Task: estimate the GGA-PBEsol result for the band of the antisymmetric C-H stretch of CH3 bonded to O (the lower in wavenumber of 2 such; one mode per cell) at the reacting site after the step O-H* + O-Hf(OMe)3* → (O)2Hf(OMe)2* + MeOH (earlier: Hf(OMe)4 monomer binds at O-H and loses OMe as MeOH) on amorphous SiO2 with 4.1 OH per nm² (1.5 nm² cell) (remark: such values missed their lab check in r2SCAN+rVV10; one small patch, and a learned potential made the glass; the product may have lower forms).
Answer: harmonic wavenumber 2941 cm-1

Q: What does HSE06 give for a regular Al atom (as a self-trapping site) near the interface of amorphous Al2O3 on amorphous InGaZn4O7 (at a depth of 2.2 Å in amorphous Al2O3 from interface 2, 4-fold coordinated by O) (remark: one site in one model; shallow levels aren't counted)?
A: The stable charge across the gap of amorphous InGaZn4O7 is 0.00 e.

Task: estimate the HSE06 result for a-InGaZnO (In:Ga:Zn = 1:4:1) with one O atom replaced by F (O site, originally CN = 3 with r(O–Ga) = 1.80, 1.81, 2.03 Å) (remark: a learned potential made the glass; not checked against measurements; one site in one model).
Answer: Fermi level, counted upwards from the conduction band minimum, at which the ion takes two electrons and parts into a neutral O vacancy and a distant ion (charge +1) -0.14 eV

Q: What does PW6B95-D3(BJ)//ωB97X-D3(BJ) give for the reactant complex of the gas-phase abstraction Ta((CH3)3CN)(N(CH3)2)3 + CH3 → Ta((CH3)3CN)(CH3NCH2)(N(CH3)2)2 + CH4 (S = 1/2) (remark: not checked against measurements)?
A: The enthalpy at 298 K relative to the separated reactants is -5.9 kJ/mol.

Task: estimate the HSE06 on r2SCAN+rVV10 geometries result for a (111) superlattice composed of the perovskites CaTiO3 and CaHfO3 (P21/c symmetry, alternating blocks of 3 and 1 cation planes, mechanically free) (remark: not checked against measurements).
Answer: calculated band gap 4.25 eV

Q: What does r2SCAN on HSE06 geometries give for a Zn_Al-Ge_Al pair in α-Al2O3 (space group No. 167) (q = +1, S = 1/2, approximately C1 symmetry)?
A: The net spin on all the Al atoms is -0.01 electrons, the net spin on all the Ge atoms is 0.00 electrons, the net spin on all the O atoms is 0.87 electrons and the net spin on all the Zn atoms is 0.14 electrons.

Task: estimate the G0W0 from r2SCAN + r2SCAN+rVV10 relaxation energies result for the C_Al defect in GaAlSb2 (space group No. 115) (alloy with ordered site occupancies) (remark: spin-orbit coupling matters here, and is left out; not converged with the cell's size; not checked against measurements).
Answer: transition level above valence band (+1/0) 0.73 eV

Task: estimate the HSE06 on r2SCAN geometries result for a Ga atom (bonded to 4 O at 1.82 to 1.90 Å) (the higher in coupling of 2 such) in amorphous Ga-Zn oxide (Ga:Zn = 2:1) (defect-free, quenched sample 4) (remark: such values missed their lab check; a learned potential made the glass).
Answer: quadrupole coupling C_Q of ⁷¹Ga -16.8 MHz

Task: estimate the r2SCAN + transition-state theory result for O interstitial in amorphous Ga-Zn-O (Ga:Zn = 1:2) (per-site values, averaged) (remark: a learned potential made the glass; not checked against measurements; it may sooner change its charge at some sites; a lower hop is often missed).
Answer: log10 of the lowest-barrier hop's rate per second (charge -2, the spare oxide ion moves on, at 100 °C) 2.5, log10 of the lowest-barrier hop's rate per second (charge -2, the spare oxide ion moves on, at 250 °C) 5.5 and log10 of the lowest-barrier hop's rate per second (charge -2, the spare oxide ion moves on, at 400 °C) 7.2

Task: estimate the result of a mean-field microkinetic model on optB88-vdW//rev-vdW-DF2 (worse than guessing on published processes) for thermal ALD of Rh on Rh(111) using RhH(CO)4 and H2 (doses: 10 Pa for 2 s then 100 Pa for 10 s, with 5 s purges) (remark: this model missed its lab check; the model has no sink for the precursor's carbon, so any that stays limits growth; unlimited, CVD-like growth from an endless supply of gas).
Answer: net Rh growth per cycle (100 °C) 24 atoms/nm²

Q: What does r2SCAN+rVV10 with HSE06 band edges give for the Gd_Mg defect in Mg3CdTe4 (space group No. 215) (alloy with ordered site occupancies) (remark: a further charge may be stable; this method missed its lab check)?
A: The lowest stable charge is -1 e.

Q: What does PBEsol on rescaled r2SCAN geometries give for the C_i–S_Mo defect pair in Mo (space group No. 229) (pair at 2.79 Å in a cell of 108 lattice sites, no bridging host atoms, 5 Mo in the first shell of C) (remark: not checked against measurements; the interaction reaches far, so further shells and periodic images may matter; may not be converged with the k-mesh)?
A: The binding energy (positive if they attract) is -0.066 eV.

Task: estimate the RPBE on rescaled r2SCAN geometries result for an added carbon atom in amorphous Ti42C17N41 (average over simulation cells, zero-point energy not included) (remark: not checked against measurements; the glass itself settled at a site, which makes this unsure; a most stable site has a host atom moved to another place, and a lower one may have been missed; a learned potential made the glass).
Answer: solution energy at the most stable site (per atom, from diamond) 0.18 eV

Task: estimate the LDA on r2SCAN+rVV10 geometries result for a 180° ferroelectric domain wall lying in the (11-20) plane of wurtzite Al0.667Mg0.167Hf0.167N (armchair IDB, one random alloy configuration, 240 sites) (remark: not checked against measurements).
Answer: wall energy 247 mJ/m² and mean barrier for the wall to move one step, held flat 148 mJ/m²

Q: What does rev-vdW-DF2 on r2SCAN+rVV10 geometries give for one Hf atom on a free-standing 1H-MoSe2 sheet with an O impurity on one Se site of the upper surface (remark: not checked against measurements; the highest hop lies on one face, not in the crossing; leaving the opening costs more; at its deepest site the atom has taken the place of one Mo, which it pushed off; a lower state that displaces an atom of the sheet isn't counted)?
A: The barrier to pass through the sheet from its deepest site is 1.93 eV.

Task: estimate the r²SCAN result for the Pt_Hf defect in HfZrO4 (space group No. 65).
Answer: distance from the Pt atom to its nearest neighbour, O (charge -2) 2.06 Å, displacement of the Pt atom from the lattice site (charge -2) 0.00 Å, distance from the Pt atom to its nearest neighbour, O (charge -4) 1.98 Å and displacement of the Pt atom from the lattice site (charge -4) 1.28 Å

Q: What does r2SCAN on r2SCAN+rVV10 geometries give for a free-standing (001) film of 6 cation layers cut from polar orthorhombic (Pca21) Hf0.5Zr0.5O2 (polar axis c, Hf and Zr in alternate planes, 1×2 cell, with 2 × (OH⁻ added on the positive face and H⁺ added on the negative face), doped with 1 Ba for Hf and 1 O vacancy per 53 Å² cell, dopants in the outermost cation layer at the polarization's positive face) (remark: the same calculation in r2SCAN+rVV10 missed its lab check; includes a lasting rearrangement of the host; includes a rearrangement of a face with the dopants in the middle)?
A: The segregation energy from the film's middle (negative if favorable) is -2.276 eV per Ba.

Task: estimate the r2SCAN+rVV10 result for one Cl2 molecule in amorphous-phase TiSi2O6 (remark: not checked against measurements; a learned potential made the glass; for the intact gas, which may also react with the glass; in some cells counted from a lower form of the glass).
Answer: solution energy at the lowest site (from the free gas, negative if bound, median over 5 cells) -0.57 eV and solution energy at the lowest site with zero-point energy (from the free gas, negative if bound, median over 5 cells) -0.54 eV

Task: estimate the r²SCAN result for Au on Sn's site in rutile SnO2 (space group P42/mnm) (net spin 1 μB at charge 0 and 2 μB at charge -1) (remark: the spin is unsure; one charge would lose its carrier to a band; such barriers missed their lab check, and real ones can be far lower).
Answer: classical capture barrier from the configuration-coordinate curves (electron capture at charge 0) 0.26 eV

Q: What does RPBE give for diffusion of the interstitial B along the (114)[1-10] symmetric tilt grain boundary in C11b MoSi2 (remark: not checked against measurements)?
A: The migration barrier (along [22-1]) is 1.75 eV.

Task: estimate the r2SCAN+rVV10 result for a shorted capacitor of polar (Pca21) Hf0.5Zr0.5O2 (001) between O-ended RuO2(100) electrodes (8 cation planes thick, ordered alloy, rutile RuO2 strained to fit the film, abrupt single-domain model, polarization counted from cubic fluorite, with 1 O added for each outermost cation at its top interface, polarized away from the top interface, at the interface that the polarization points away from) (remark: not checked against measurements; the film reconstructed here).
Answer: areal density of contacts from the film's Zr to the electrode's O 3.8 per nm², shortest length of contacts from the film's Zr to the electrode's O 2.22 Å, mean length of contacts from the film's Zr to the electrode's O 2.47 Å, areal density of contacts from the film's Hf to the electrode's O 1.3 per nm², shortest length of contacts from the film's Hf to the electrode's O 2.33 Å and mean length of contacts from the film's Hf to the electrode's O 2.33 Å

Task: estimate the rev-vdW-DF2 result for the reaction Ru(dmbd)(CO)3* → Ru(CO)3* + dmbd* on Al/Ru-terminated RuAl(110) (dmbd: 2,3-dimethylbutadiene) (remark: this method puts whole depositions too far uphill).
Answer: reaction energy (each species adsorbed separately) -1.27 eV

Task: estimate the r2SCAN-D4/SMD//B3LYP-D4 result for the aqueous-phase reaction of HF2⁻ and NH4⁺ with the silicon cluster model Si(SiH3)3-SiH3 that breaks the Si–Si bond (3 additional explicit water molecules, 1 M preassociated etchant, direct pathway without adduct formation) (remark: this method missed its lab check; the change with temperature is unreliable).
Answer: log10 of the Eyring rate per bond in s⁻¹ (80 °C, 1 mol/L of preassociated etchant) -9.8

Q: What does GGA-PBEsol give for the band of the bend of GeH bonded to Ge and two Si (2 modes per cell) at the reacting site after the step SiHCl3(g) → SiCl3* + H* (at the two atoms of one dimer (bare Ge and bare Ge)) on bare silicon (001) surface with a 2×1 reconstruction (cell area 2.4 nm²) (remark: not checked against measurements; the product may have lower forms; rough, from few k-points)?
A: The infrared intensity (per cell, summed over both in-plane directions) is 540 km/mol.

Task: estimate the r2SCAN+rVV10 result for a loss peak (mostly the scissor of NH2 bonded to Si) in the infrared difference spectrum (after less before, reacting groups only, field normal to the surface, 20 cm-1 line width) of the step N-H* + HfCl4 → N-HfCl3* + HCl on β-Si3N4(10-10) with 4.5 NH2 and 4.5 NH per nm² (1.3 nm² cell) (remark: such values missed their lab check in r2SCAN+rVV10; the product may have lower forms).
Answer: harmonic wavenumber 1582 cm-1

Q: What does LAK on r2SCAN geometries give for an O atom (bonded to 2 In and 1 Zn; 3.02 Å from the defect) at an O vacancy holding one H (charge -1; as H on metal; the missing O was bonded to 1 In and 2 Ga; nearest metals Ga at 1.9 Å, In at 2.0 Å, Ga at 2.5 Å, Zn at 2.7 Å and In at 3.1 Å) in amorphous 1:2:1 indium-gallium-zinc oxide (remark: such values missed their lab check; a learned potential made the glass; metals trap two of the electrons, and in HSE06 such forms are almost never as stable as charge +1; includes a lasting rearrangement of the glass)?
A: The quadrupole coupling C_Q of ¹⁷O is 5.51 MHz.

Task: estimate the harmonic transition-state theory on r2SCAN+rVV10//rev-vdW-DF2 result for c-[C(CH3)CH(O)CHCCH]* + O* → c-[C(CH3)CCCHCH(O)]* + OH* on Ir(100) (remark: the same calculation in rev-vdW-DF2 missed its lab check on barriers).
Answer: log10 of the forward rate constant in s⁻¹ (200 °C, per site at unit coverages) -0.7, log10 of the forward rate constant in s⁻¹ (300 °C, per site at unit coverages) 1.7, log10 of the forward rate constant in s⁻¹ (400 °C, per site at unit coverages) 3.4 and log10 of the backward rate constant in s⁻¹ (300 °C, per site at unit coverages) 0.4

Q: What does r2SCAN+rVV10 give for a free-standing (101) film of 6 cation layers cut from tetragonal (P42/nmc) ZrO2 (indexed on a 3.6 × 3.6 × 5.2 Å cell, 1×2 cell, bare, doped with 2 La for Zr and 1 O vacancy per 91 Å² cell, dopants in the middle layers) (remark: not checked against measurements; the doped film is only metastable; the k-mesh can miss a band edge)?
A: The ionisation energy (face with the higher vacuum level) is 7.27 eV, the ionisation energy (face with the lower vacuum level) is 7.16 eV, the electron affinity (face with the higher vacuum level) is 2.88 eV, the electron affinity (face with the lower vacuum level) is 2.77 eV and the calculated band gap (counting any surface states) is 4.39 eV.

Q: What does r²SCAN give for an O atom (bonded to 3 Ga; 3.12 Å from the defect) at an O vacancy (charge +2; the missing O was bonded to 3 Ga; nearest metals Ga at 2.1 Å, Ga at 2.2 Å, Ga at 3.0 Å, Ga at 3.1 Å and Ga at 3.3 Å) in Ga2O3 with an amorphous structure (remark: not checked against measurements; a learned potential made the glass; without the cell's charged background, about 0.2 eV higher per unit of positive charge; with the core hole its sign may differ)?
A: The initial-state O 1s binding-energy shift (relative to its element's mean in the defect-free film) is 0.28 eV and the initial-state O 1s binding-energy shift (relative to the same atom without the defect) is 0.14 eV.

Task: estimate the r²SCAN result for a Si_Ga-Be_Ga pair in wurtzite GaN (charge 0, Cs symmetry, local vibrational mode: the 8th highest of 9, in a phonon gap).
Answer: share of the mode's kinetic energy (on the defect's Si) 0.43, share of the mode's kinetic energy (on an N 1.78 Å from the defect's Si) 0.11, share of the mode's kinetic energy (on an N 1.79 Å from the defect's Si) 0.10, share of the mode's kinetic energy (on a nearby Ga, the higher in share of 2 such) 0.06, share of the mode's kinetic energy (on a nearby Ga, the lower in share of 2 such) 0.06 and share of the mode's kinetic energy (on an N 1.80 Å from the defect's Si) 0.04

Q: What does PBE0-D3(BJ)/SMD//B3LYP-D4 give for aqueous Al-N scission with the HF/H3O⁺ pair as the etchant (AlF2(H2O)-NHAl(OH)2(H2O) cluster for AlN) (explicit solvation by 3 extra waters, 1 molar etchant in preassociated form, bond from metal to entering group formed first) (remark: this method missed its lab check; the change with temperature is unreliable; the metal has fewer neighbors than in many solids, so may react far more easily than its film; the metal may hold too few waters; ωB97M-V's barriers on metals are below measured ones; forms with a further bridge, which can be much lower, were left out)?
A: The log10 of the Eyring rate per bond in s⁻¹ (80 °C, 1 mol/L of preassociated etchant) is 5.6.

Q: What does r2SCAN+rVV10 give for a parallel GaSe-type AlSe/PtSe2 heterobilayer (AlSe on top) in AbC/AbbA stacking (stacking notation starts at the bottom, capitals mark anions, common in-plane lattice imposed on the layers) (remark: not checked against measurements)?
A: The valence band maximum relative to the vacuum above (at 0.24 of the way from Γ to K) is -5.572 eV, the share of the valence band maximum on layer 1 from the bottom is 67 %, the share of the valence band maximum on layer 2 from the bottom is 33 %, the conduction band minimum relative to the vacuum above (at 0.48 of the way from Γ to M) is -4.157 eV, the share of the conduction band minimum on layer 1 from the bottom is 97 % and the share of the conduction band minimum on layer 2 from the bottom is 3 %.